| crystal | space group | system | functional | electron effective mass [m0] |
|---|---|---|---|---|
| SnO | Cmce | at 2 GPa | mBEEF | 0.28 |